Simulation summary

ωB97M-V//ωB97X-D3(BJ) run on gas-phase ion-pair formation e⁻ + NbPhF4 → NbF4⁻ + Ph⁺ + e⁻ (remark: not checked against measurements; far from the other functionals) finished: thermodynamic threshold (T = 0 K) = 9.19 eV
r2SCAN-D4//ωB97X-D3(BJ) run on gas-phase dissociative electron attachment e⁻ + Ni(allyl)(hfac) → Ni(hfac)⁻ + allyl, hfac: hexafluoroacetylacetonato (remark: not checked against measurements; the double hybrid and the other functionals disagree; a ground state's spin is unsure) finished: thermodynamic threshold (T = 0 K) = 1.24 eV
CCSD(T)//ωB97X-D3(BJ) run on dissociative electron ionisation of an isolated TiCl4(AsH3) molecule into TiCl3(AsH3)⁺, atomic chlorine and 2 outgoing electrons (remark: not checked against measurements; some of this molecule's thresholds have a large triples correction) finished: thermodynamic threshold (T = 0 K) = 10.77 eV
PBE0-D3(BJ)//ωB97X-D3(BJ) run on the gas-phase dissociative electron attachment e⁻ + WCl5(NMe3) → WCl4(NMe3)⁻ + Cl (remark: not checked against measurements) finished: thermodynamic threshold (T = 0 K) = 0.69 eV
CCSD(T)//ωB97X-D3(BJ) run on gas-phase dissociative electron attachment e⁻ + ScH(NMe2)2 → ScH(NMe2)⁻ + NMe2 (remark: not checked against measurements; spin-contaminated) finished: thermodynamic threshold (T = 0 K) = 3.29 eV
CCSD(T)//ωB97X-D3(BJ) run on the gas-phase dissociative ionization e⁻ + GeEtCl3 → GeEtCl2⁺ + Cl + 2 e⁻ (remark: not checked against measurements) finished: thermodynamic threshold (T = 0 K) = 11.58 eV
ωB97M-V//ωB97X-D3(BJ) run on the gas-phase dissociative electron attachment e⁻ + MgH(NiPr2) → MgH + NiPr2⁻ (remark: not checked against measurements) finished: thermodynamic threshold (T = 0 K) = 2.41 eV
B2GP-PLYP-D3(BJ)//ωB97X-D3(BJ) run on gas-phase dissociative ionization e⁻ + Hf(iPr)(NMe2)3 → Hf(iPr)(NMe2)2⁺ (rearranged) + NMe2 + 2 e⁻ (remark: not checked against measurements) finished: thermodynamic threshold (T = 0 K) = 9.56 eV
CCSD(T)//ωB97X-D3(BJ) run on gas-phase dissociative ionization e⁻ + AcOnBu → CH3CH2CH2CH2OCO⁺ + CH3 + 2 e⁻, parent molecule: butyl acetate finished: thermodynamic threshold (T = 0 K) = 10.86 eV
CCSD(T)//ωB97X-D3(BJ) run on the gas-phase ion-pair formation e⁻ + Sb(OEt)3 → Sb(OEt)2⁻ + OEt⁺ (rearranged) + e⁻ (remark: not checked against measurements) finished: thermodynamic threshold (T = 0 K) = 8.43 eV
CCSD(T)//ωB97X-D3(BJ) run on gas-phase dissociative attachment (e + Ru(CO)3(PH3) → PH3 + Ru(CO)3⁻) (remark: not checked against measurements; some of this molecule's thresholds have a large triples correction) finished: thermodynamic threshold (T = 0 K) = -0.19 eV
r2SCAN-D4//ωB97X-D3(BJ) run on gas-phase electron-impact dissociative ionization TaF4(NiPr2) + e⁻ → TaF3(NiPr2)⁺ (rearranged) + F + 2e⁻ (remark: not checked against measurements) finished: thermodynamic threshold (T = 0 K) = 12.09 eV
r2SCAN-D4//ωB97X-D3(BJ) run on gas-phase ion-pair formation e⁻ + AsMe2(tBu) → AsMe2⁻ + tBu⁺ + e⁻ (remark: not checked against measurements) finished: thermodynamic threshold (T = 0 K) = 8.34 eV
B2GP-PLYP-D3(BJ)//ωB97X-D3(BJ) run on gas-phase dissociative electron attachment e⁻ + IrCp(vtms)(CO) → Ir(vtms)(CO) + Cp⁻, vtms: vinyltrimethylsilane (remark: not checked against measurements) finished: thermodynamic threshold (T = 0 K) = 2.50 eV
CCSD(T)//ωB97X-D3(BJ) run on gas-phase dissociative ionization e⁻ + Ru(NMe2)2 → Ru(NMe2)⁺ + NMe2 + 2 e⁻ (remark: not checked against measurements; a ground state's spin is unsure) finished: thermodynamic threshold (T = 0 K) = 9.86 eV
PBE0-D3(BJ)//ωB97X-D3(BJ) run on gas-phase dissociative electron attachment e⁻ + S(NEtMe)2 → S(NEtMe) + NEtMe⁻ (remark: not checked against measurements) finished: thermodynamic threshold (T = 0 K) = 1.42 eV
CCSD(T)//ωB97X-D3(BJ) run on gas-phase ion-pair formation e⁻ + SbH(iPr)2 → SbH(iPr)⁻ + iPr⁺ + e⁻ (remark: not checked against measurements) finished: thermodynamic threshold (T = 0 K) = 8.40 eV
CCSD(T)//ωB97X-D3(BJ) run on gas-phase dissociative ionization e⁻ + SeH(NEt2) → SeH + NEt2⁺ (rearranged) + 2 e⁻ (remark: not checked against measurements) finished: thermodynamic threshold (T = 0 K) = 7.15 eV
PBE0-D3(BJ)//ωB97X-D3(BJ) run on gas-phase dissociative electron attachment e⁻ + Zr(OMe)4(OMe2) → Zr(OMe)3(OMe2)⁻ (as loosely held pieces) + OCH3 (remark: not checked against measurements) finished: thermodynamic threshold (T = 0 K) = 4.61 eV
B2GP-PLYP-D3(BJ)//ωB97X-D3(BJ) run on gas-phase dissociative ionization e⁻ + Y(iPr)Cl2 → Y(iPr)Cl + Cl⁺ + 2 e⁻ (remark: not checked against measurements) finished: thermodynamic threshold (T = 0 K) = 18.27 eV
B2GP-PLYP-D3(BJ)//ωB97X-D3(BJ) run on gas-phase dissociative ionization e⁻ + Ni(OH)(iPr-amd) → Ni(OH) + iPr-amd⁺ (rearranged) + 2 e⁻, iPr-amd: N,N'-diisopropylacetamidinato (remark: not checked against measurements; spin-contaminated; an electronic state is unsure) finished: thermodynamic threshold (T = 0 K) = 9.69 eV
B2GP-PLYP-D3(BJ)//ωB97X-D3(BJ) run on gas-phase electron-impact process Co(CO)2(NO)·thf + e⁻ → Co(CO)2(NO)⁺ + thf + 2 e⁻, thf: tetrahydrofuran (remark: not checked against measurements) finished: thermodynamic threshold (T = 0 K) = 8.13 eV
CCSD(T)//ωB97X-D3(BJ) run on gas-phase dissociative ionization e⁻ + Mg(NEt2)(OH) → Mg(OH)⁺ + NEt2 + 2 e⁻ (remark: not checked against measurements) finished: thermodynamic threshold (T = 0 K) = 10.48 eV
CCSD(T)//ωB97X-D3(BJ) run on gas-phase dissociative ionization e⁻ + InBr3(NCMe) → InBr3 + MeCN⁺ + 2 e⁻, NCMe: acetonitrile (remark: not checked against measurements) finished: thermodynamic threshold (T = 0 K) = 13.01 eV